First-principles data

At the RPBE level, the (001) surface plane of Cu<sub>2</sub>NiSn in Cmcm (8.7 Å film) shows a work function φ of 4.42 eV. According to LDA, the (001) surface plane of Ir (iridium) (17.3 Å film) has a work function φ of 5.64 eV. In experiments on it, the work function is 5.67 eV (fcc, single crystal, (001) face). At the LDA level, Ge on the Al site (Ge<sub>Al</sub>) in a sheet of AlN (aluminum nitride) (1 in 16) (remark: doubtful: the k-mesh, or the interpolation on it, may be too coarse) shows a work function φ of 2.69 eV. At the GGA-PBEsol level, the (110) surface plane of FePt<sub>2</sub>Ni in Pmmm (4.3 Å film) shows a work function φ of 5.28 eV.